Computed values

Crystal & Symmetry & System & Functional & Remark & ⁹¹Zr isotropic hyperfine coupling constant [MHz] \\
\hline
HfZrO4 & Pc & Ta on Hf's site next to Y on Zr's site, polar orthorhombic phase, Hf and Zr in alternate (001) planes, charge -1, spin 1/2, about C1 symmetry, nucleus: Zr with 7 O at 2.05 to 2.25 Å, 3.46 Å from the atom with the most spin & PBEsol on HSE06 geometries & hardly checked against measurements for such a metal; the isotropic part is numerically unsure by about 3 MHz; the isotropic part lacks core polarization & -9.50 \\
m-zirconium dioxide & - & complex formed by a La-for-Zr substitution and a vacant O site, charge -2, spin 1/2, on the O site with 3 Zr at a mean 2.09 Å, about C1 symmetry, nucleus: Zr with 6 O at 2.05 to 2.35 Å, 3.31 Å from the atom with the most spin & DD-PBE0 on HSE06 geometries & hardly checked against measurements for such a metal; much of the isotropic part may be the PAW potential's error; the isotropic part is numerically unsure by about 3 MHz; the orbital term is left out, and may be large; the isotropic part lacks core polarization & 7.04 \\
monoclinic HfO2 & P21/c & Si on Hf's site next to Zr on Hf's site, charge -1, spin 1/2, about C1 symmetry, nucleus: Zr with 7 O at 2.09 to 2.22 Å, part of the defect, 3.33 Å from the atom with the most spin & HSE06 & the isotropic part is numerically unsure by about 3 MHz; the isotropic part lacks core polarization & 2.73 \\